| crystal | system | theory | remark | result |
|---|---|---|---|---|
| amorphous oxide of In and Ga in the atomic ratio 2:1 | Ga atom (bonded to 4 O at 1.81 to 1.85 Å), undefected host, quenched structure no. 6 | r2SCAN meta-GGA | such values missed their lab check; a learned potential made the glass; the sign means little, as η is near 1 | ⁷¹Ga QCC (C_Q) 12.1 MHz; quadrupolar asymmetry parameter η_Q 0.94 |
| solid Ga(C7H14NOS)3 (C7H14NOS has SMILES CC(C)N(C(=O)[S-])C(C)C) | molecular solid, space group: P-1, formula units per primitive cell: 2, packing: hypothetical, from the In analog | r2SCAN-D4//rev-vdW-DF2 | the same calculation in rev-vdW-DF2 missed its lab check on differences between like compounds; the molecule's bonding changes as it leaves the crystal | ΔE_sub (static, no vibrations) 152.4 kJ/mol; enthalpy of sublimation at 298 K 148.7 kJ/mol; D4 dispersion correction to the static sublimation energy 110.8 kJ/mol |